| Compound | System | Method | Remark | Result |
|---|---|---|---|---|
| Pd-substituted Ir(111) (one host atom replaced in the top layer) | - | rev-vdW-DF2 | this method missed its lab check on pure metals | substitution energy (Pd taken from solid Pd, Ir returned to solid Ir) -0.19 eV; segregation energy (from the like site 4.4 Å deep, negative if this site is favored) -0.58 eV |
| Mn in place of one Mo atom 0.7 Å below the stepped Mo(321) surface | - | rev-vdW-DF2 | this method missed its lab check on pure metals | substitution energy (Mn taken from a free Mn atom, Mo returned to solid Mo) -3.80 eV |
| substitutional Sb at the Si site 4.9 Å below the Ni/Si-terminated NiSi(111) surface | axes b < a < c | r2SCAN+rVV10 on rescaled rev-vdW-DF2 geometries | the same calculation in rev-vdW-DF2 missed its lab check on pure metals | substitution energy (Sb taken from gaseous SbH3 minus 3/2 H2, Si returned to solid Si) 0.16 eV |
| O_Ta defect 4.0 Å beneath the Al-terminated (110) surface of Al₃Ta | O relaxes off the site | RPBE on rescaled rev-vdW-DF2 geometries | the same calculation in rev-vdW-DF2 missed its lab check on pure metals | substitution energy (O taken from gaseous H2O minus H2, Ta returned to solid Ta) 1.13 eV |
| O in place of one Al atom 4.2 Å below the Al/Ru-terminated RuAl(110) surface | O relaxes off the site | RPBE on rescaled rev-vdW-DF2 geometries | the same calculation in rev-vdW-DF2 missed its lab check on pure metals | substitution energy (O taken from gaseous H2O minus H2, Al returned to solid Al) 4.97 eV |
| As_Rh defect 4.3 Å below the Rh(111) surface | - | BEEF-vdW on rescaled rev-vdW-DF2 geometries | the same calculation in rev-vdW-DF2 missed its lab check on pure metals | substitution energy (As taken from gaseous AsH3 minus 3/2 H2, Rh returned to solid Rh) -0.76 eV |
| substitutional Br at a site 2.2 Å below the W(110) surface | - | rev-vdW-DF2 | this method missed its lab check on pure metals | substitution energy (Br taken from gaseous HBr minus ½ H2, W returned to solid W) 4.71 eV; segregation energy (from the like site 4.4 Å deep, negative if this site is favored) 0.01 eV |
| B in place of one Si atom in the top plane of the Si-terminated PtSi(011) surface | axes b < a < c | BEEF-vdW on rescaled rev-vdW-DF2 geometries | the same calculation in rev-vdW-DF2 missed its lab check on pure metals | substitution energy (B taken from gaseous BH3 minus 3/2 H2, Si returned to solid Si) 0.25 eV; segregation energy (from the like site 5.1 Å deep, negative if this site is favored) -0.24 eV |
| substitutional Hf on the Ni site 0.7 Å below the Ni-terminated δ-Ni₂Si(100) surface | axes b < a < c | rev-vdW-DF2 | this method missed its lab check on pure metals; the clean slab may be magnetic | substitution energy (Hf taken from solid Hf, Ni returned to ferromagnetic solid Ni) 0.59 eV |
| single As_Al defect 4.0 Å beneath the Al-terminated Al₃Ti(110) surface | - | rev-vdW-DF2 | this method missed its lab check on pure metals | substitution energy (As taken from gaseous AsH3 minus 3/2 H2, Al returned to solid Al) -1.21 eV |
| W_Mo defect 2.4 Å beneath the Si-terminated (110) surface of Mo₃Si | - | rev-vdW-DF2 | this method missed its lab check on pure metals | substitution energy (W taken from solid W, Mo returned to solid Mo) 0.30 eV; segregation energy (from the like site 4.1 Å deep, negative if this site is favored) -0.05 eV |
| Ga in place of one Mo atom 0.1 Å below the Mo/Si-terminated tetragonal MoSi2(110) surface | - | r2SCAN+rVV10 on rescaled rev-vdW-DF2 geometries | the same calculation in rev-vdW-DF2 missed its lab check on pure metals | substitution energy (Ga taken from gaseous GaH3 minus 3/2 H2, Mo returned to solid Mo) -0.24 eV; segregation energy (from the like site 4.6 Å deep, negative if this site is favored) -3.20 eV |
| Mg substituting for one Al atom at a depth of 2.2 Å in Al/Rh-terminated RhAl(110) | - | BEEF-vdW on rescaled rev-vdW-DF2 geometries | the same calculation in rev-vdW-DF2 missed its lab check on pure metals | substitution energy (Mg taken from solid Mg, Al returned to solid Al) 0.92 eV; segregation energy (from the like site 4.3 Å deep, negative if this site is favored) 0.19 eV |
| single Ga_Si defect 4.2 Å beneath the Si-terminated TaSi₂(10-12) surface | - | rev-vdW-DF2 | this method missed its lab check on pure metals | substitution energy (Ga taken from gaseous GaH3 minus 3/2 H2, Si returned to solid Si) -0.98 eV |
| substitutional Ge on the Ru site in amorphous Ru₅₀Ta₅₀ | mean over sites | DFT-r2SCAN | not checked against measurements; a learned potential made the glass; only 2 sites gave a value | substitution energy (against bulk Ge and bulk Ru) -0.36 eV |
| In_Ru defect 3.0 Å below the Ru(10-10) surface | - | RPBE on rescaled rev-vdW-DF2 geometries | the same calculation in rev-vdW-DF2 missed its lab check on pure metals | substitution energy (In taken from gaseous InH3 minus 3/2 H2, Ru returned to solid Ru) -0.43 eV; segregation energy (from the like site 4.6 Å deep, negative if this site is favored) 0.13 eV |
| P in place of one Rh atom 0.8 Å below the Si-terminated MnP-type RhSi(011) surface | axes b < a < c, P relaxes off the site | RPBE on rescaled rev-vdW-DF2 geometries | the same calculation in rev-vdW-DF2 missed its lab check on pure metals; metastable, as the impurity lies lower away from the site | substitution energy (P taken from gaseous PH3 minus 3/2 H2, Rh returned to solid Rh) 1.94 eV |
| Sb-substituted Cu(100) (one host atom replaced in the top layer) | - | RPBE on rescaled rev-vdW-DF2 geometries | the same calculation in rev-vdW-DF2 missed its lab check on pure metals | substitution energy (Sb taken from gaseous SbH3 minus 3/2 H2, Cu returned to solid Cu) -1.89 eV; segregation energy (from the like site 5.4 Å deep, negative if this site is favored) -1.38 eV |
| one molybdenum atom incorporated in gamma-phase TiAl at the aluminum lattice site 2.7 Å below the (110) surface terminated by aluminum | indices of the four-atom cell | RPBE on rescaled rev-vdW-DF2 geometries | the same calculation in rev-vdW-DF2 missed its lab check on pure metals | substitution energy (Mo taken from solid Mo, Al returned to solid Al) 0.76 eV; segregation energy (from the like site 5.5 Å deep, negative if this site is favored) 0.09 eV |
| substitutional Mo on the Ta site in amorphous Ta₄N₅ | mean over sites | PBEsol on r2SCAN geometries | not checked against measurements; a learned potential made the glass | substitution energy (against bulk Mo and bulk Ta) 1.34 eV |
| Pt_Ti defect 4.5 Å below the Ti(0001) surface | - | BEEF-vdW on rescaled rev-vdW-DF2 geometries | the same calculation in rev-vdW-DF2 missed its lab check on pure metals; magnetic, but relaxed without spin | substitution energy (Pt taken from solid Pt, Ti returned to solid Ti) -1.68 eV |
| Cl in place of one Co atom 3.8 Å below the Co/Si-terminated CoSi2(110) surface | - | RPBE on rescaled rev-vdW-DF2 geometries | the same calculation in rev-vdW-DF2 missed its lab check on pure metals | substitution energy (Cl taken from gaseous HCl minus ½ H2, Co returned to ferromagnetic solid Co) 4.25 eV |
| Ru in place of one Sc atom 0.2 Å below the Al/Sc-terminated Al3Sc(111) surface | - | r2SCAN+rVV10 on rescaled rev-vdW-DF2 geometries | the same calculation in rev-vdW-DF2 missed its lab check on pure metals | substitution energy (Ru taken from solid Ru, Sc returned to solid Sc) 0.41 eV; segregation energy (from the like site 4.9 Å deep, negative if this site is favored) -1.25 eV |
| Mo on Ta's site in amorphous Ta75Si25 | mean over sites | PBEsol on r2SCAN geometries | not checked against measurements; a learned potential made the glass | substitution energy (against bulk Mo and bulk Ta) -0.14 eV |